{"compound": "A15 Mo3Ga", "space_group": "Pm-3n", "system": "r2SCAN structure", "method": "r2SCAN + Boltzmann transport with a constant relaxation time", "remark": "this method missed its lab check on Hall coefficients for a constant mean free path", "ordinary Hall effect (OHE) coefficient at 295 K (weak field, negative for electrons) [×10⁻¹⁰ m³/C]": -0.719}
{"compound": "GaN(10-10) surface with one OH on every surface Ga atom and one H on every surface N atom", "system": "etch step *Ga + *OH + HCl(g) + H2O(g) → *Ga-Cl + H2O(g) + H2O(g) (HCl turning OH into H2O, with H2O as the proton's relay), 0.99 nm² cell", "method": "r2SCAN+rVV10", "remark": "not checked against measurements", "activation barrier (from an intermediate) [eV]": 0.29, "saddle-point energy relative to the separated-reactant asymptote [eV]": -1.07, "Ea,rev (from adsorbed products) [eV]": 0.45, "largest forward energy span between any two states of the reaction profile, including desorption [eV]": 0.95}
{"compound": "the gas-phase dissociative ionization e⁻ + Ta(NtBu)(NEt2)3 → Ta(NtBu)(NEt2)2 + NEt2⁺ (rearranged) + 2 e⁻", "method": "ωB97M-V//ωB97X-D3(BJ)", "remark": "not checked against measurements", "thermochemical onset at 0 K [eV]": 9.08}
{"compound": "(2×1) reconstruction of clean Si(001)", "system": "band of the Si-C stretch of CH3 bonded to Si (mixed with the wag of SiH2 bonded to C and Ge; one mode per cell) at the reacting site after the step SiH3CH3(g) → SiH2CH3* + H* (at neighbouring atoms of two dimers in one row (bare Ge and bare Ge)), 2.4 nm² cell", "method": "r2SCAN+rVV10", "remark": "not checked against measurements; this method's intensities are noisy on Si and Ge, and weak ones by twofold or more; the product may have lower forms", "IIR per cell (E ⊥ surface) [km/mol]": 3.4}
{"compound": "gaseous GaMe2(nBu)", "system": "name: butyldimethylgallium", "method": "ωB97M-V without VV10//ωB97X-D3(BJ)", "μ [D]": 0.63}
{"compound": "wurtzite AlN with B on 4.17% of the cation sites", "system": "(0001) film at +3% biaxial strain, one quasi-random Al46B2N48 cell", "method": "HSE06 on r2SCAN+rVV10 geometries", "remark": "this method missed its lab check", "theoretical VBM–CBM gap (counting any defect levels) [eV]": 5.05}
{"compound": "aqueous cleavage of the Si-O bond of SiH-O at a corner of the cage Si4O6, whose other corners bear H (a cluster model of hydrogen silsesquioxane) by OH⁻", "system": "3 further explicit waters, etchant at 1 mol/L, associative path", "method": "PBE0-D3(BJ)/SMD//B3LYP-D4", "remark": "this method missed its lab check", "relative Gibbs energy of the pre-reactive complex (25 °C, separated reactants as zero) [kJ/mol]": 37.3, "G(first intermediate, adduct) − G(separated reactants) at 25 °C [kJ/mol]": 29.5, "relative Gibbs energy of the adduct INT2 (25 °C, separated reactants as zero) [kJ/mol]": -27.1, "TS3 free energy vs. free reactants (Si-O bond rupture, 25 °C) [kJ/mol]": -20.0, "relative Gibbs energy of the post-reaction complex (25 °C, separated reactants as zero) [kJ/mol]": -94.6}
{"compound": "free pair of neutral magnesium and argon atoms", "system": "lowest electronic state found, the interaction energy over the bare nuclei's repulsion", "method": "scalar-relativistic r2SCAN", "remark": "not checked against measurements", "screening function at an interatomic distance of 2.6 Å": 0.000433, "screening function at an interatomic distance of 2.8 Å": 0.000303, "screening function at an interatomic distance of 3 Å": 0.000208, "screening function at an interatomic distance of 3.25 Å": 0.000122, "screening function at an interatomic distance of 3.5 Å": 6.6e-05, "screening function at an interatomic distance of 3.75 Å": 3.21e-05}
{"compound": "hexagonal HfMoP", "space_group": "P-62m, No. 189", "system": "r2SCAN structure", "method": "r2SCAN + SOC", "⟨vF⟩ [×10⁵ m/s]": 3.53}
{"compound": "SiN(a) → N(a) + Si(a) dissociation step on the Al/Ni-terminated NiAl(110) facet", "method": "rev-vdW-DF2", "N-Si separation at the saddle point for the dissociating bond [Å]": 2.58, "ν‡ (magnitude of the imaginary frequency, fixed slab) [cm⁻¹]": 70, "net adsorbate charge at the transition state from Bader analysis [e]": -1.74, "ZPVE correction to the forward barrier height [eV]": -0.03}
{"compound": "amorphous In-Ga-Zn-O (In:Ga:Zn = 4:2:3)", "system": "Zn atom (bonded to 3 O; to 4 O without the defect; 2.62 Å from the defect) at an O vacancy holding one H (charge +1; as H on metal; the missing O was bonded to 2 In and 2 Zn; nearest metals In at 2.0 Å, Zn at 2.2 Å, In at 2.3 Å, Zn at 2.6 Å and In at 3.4 Å)", "method": "r²SCAN", "remark": "such values missed their lab check; a learned potential made the glass", "⁶⁷Zn NMR quadrupolar coupling parameter C_Q [MHz]": 54.5, "EFG asymmetry parameter η": 0.35}
{"compound": "gaseous Si(CH3)3(OSi(OSiH3)2(N(CH3)2))", "method": "ωB97X-D3(BJ)", "dipole moment μ [D]": 1.61}
{"compound": "gaseous ZnCl2⁻", "system": "doublet, anion of: zinc dichloride", "method": "ωB97X-D3(BJ)", "distance between the central Zn atom and a coordinating Cl atom [Å]": 2.279, "Cl-Zn-Cl bond angle [degrees]": 117}
{"compound": "the third transition state in the aqueous cleavage of the Si-N bond of Si(NHSiH3)(NH2)2-NHSiH3 (a cluster model of silicon nitride) by HF", "system": "3 further explicit waters, etchant at 1 mol/L, associative path; at this point: H transfer", "method": "ωB97M-V/SMD//B3LYP-D4", "Wiberg bond order (WBO) of the silicon–nitrogen bond to the leaving group": 0.42, "partial charge on the central Si from IAO population analysis [e]": 1.76, "partial charge on the leaving nitrogen from intrinsic atomic orbital analysis [e]": -0.95}
{"compound": "RuSi (amorphous)", "system": "melt-quenched", "method": "LDA on PBEsol geometries", "remark": "a learned potential made the glass", "density of states at the Fermi energy N(EF) [states/(eV atom)]": 0.44, "energy above the Pm-3m crystal [eV/atom]": 0.271}
{"compound": "clean Si(001)-(2×1) with one C atom in the nearest equivalent top-layer site not bonded to the reaction site", "system": "reaction Si2H6(g) → Si2H5* + H* (dissociative adsorption) at the two atoms of one dimer (bare Si and bare Si), 2.36 nm² cell", "method": "r2SCAN+rVV10", "d(Si–Si) at the TS (bond formed) [Å]": 2.83, "TS distance between the H and Si atoms that become bonded [Å]": 1.60, "R(Si-H) in the transition-state geometry, bond broken [Å]": 1.73, "lower limit of the transition-state imaginary frequency [cm⁻¹]": 125}